{"formula": "β-silicon nitride", "sg": "P63/m", "case": "Al–Al defect pair (Al_Si–Al_Si), charge -1, spin 1/2, about Cs symmetry, nucleus: Si with 4 N at 1.72 to 1.73 Å, 1.73 Å from the atom with the most spin", "xc": "HSE06 hybrid DFT", "remark": "the isotropic part lacks core polarization", "²⁹Si principal hyperfine coupling constant (smallest in magnitude) [MHz]": 29.7, "median-magnitude eigenvalue of A(²⁹Si) [MHz]": 29.9, "largest-magnitude principal value of the ²⁹Si hyperfine tensor [MHz]": 30.9}
{"formula": "diamond cubic silicon", "sg": "Fd-3m", "case": "Li–Zn defect pair (Li_i–Zn_Si), charge 0, spin 1/2, about C1 symmetry, nucleus: Si with 4 Si at 2.36 to 2.37 Å, 5.91 Å from the atom with the most spin", "xc": "HSE06 hybrid DFT", "remark": "probably depends on the cell's size; the isotropic part lacks core polarization", "²⁹Si principal hyperfine coupling constant (smallest in magnitude) [MHz]": -1.45, "median-magnitude eigenvalue of A(²⁹Si) [MHz]": -2.21, "largest-magnitude principal value of the ²⁹Si hyperfine tensor [MHz]": -16.5}